With r²SCAN+rVV10, we obtain for a free-standing (100) film of 8 cation layers cut from tetragonal (P42/nmc) ZrO2 (indexed on a 3.6 × 3.6 × 5.2 Å cell, with 4 H2O taken up on each face per 37 Å² cell) (remark: this method missed its lab check; rough, as the bare film leaves this phase) an energy change from the bare film (per H2O taken up, negative if favorable) of -1.206 eV.
Calculations on a polar o-phase (Pca21) HfO₂ (001) film with 6 layers of metal ions and vacuum on both sides (polar axis c, 1×2 cell, with 3 × (F⁻ added on the positive face and O replaced by F on the negative face) per 52 Å² cell) with r²SCAN on r²SCAN+rVV10 geometries (remark: not checked against measurements; includes the effect of the field from its faces' net charge; it may have no barrier to the lower form; rough, as the bare film leaves this phase; only metastable) yield an energy change from the bare film (per pair of charges put on the faces, taking up HF and giving off H2O, negative if favorable) of -2.250 eV.
With r²SCAN+rVV10, we obtain for a free-standing (011) film of 8 cation layers cut from polar orthorhombic (Pca21) Hf0.5Zr0.5O2 (polar axis c, Hf and Zr in alternate planes, with 3 H2O taken up on each face and 1 × (H⁺ taken off on the positive face and H⁺ added on the negative face) per 37 Å² cell) (remark: not checked against measurements; rough, as the bare film leaves this phase) an energy change from the bare film (per cell, taking up H2O, negative if favorable) of -8.202 eV.
With LDA on r²SCAN+rVV10 geometries, we obtain for a freestanding ZnO thin film with (0001) orientation and 4 cation layers derived from the wurtzite structure (P63mc) (2×2 cell, with 2 × (OH⁻ added on the positive face and H⁺ added on the negative face) per 36 Å² cell) (remark: not checked against measurements; rough, as the bare film leaves this phase) an energy change from the bare film (per pair of charges put on the faces, taking up H2O, negative if favorable) of -1.431 eV.